First-principles data

HfNiRhAl in No. 216 by DFT (r2SCAN) => density of states at the Fermi energy including spin-orbit interaction 0.34 per eV per atom, atomisation energy per atom including spin-orbit effects 5.68 eV atom⁻¹
ScAu<sub>5</sub> in No. 189 by DFT (r2SCAN) => density of states at the Fermi energy including spin-orbit interaction 0.46 per eV per atom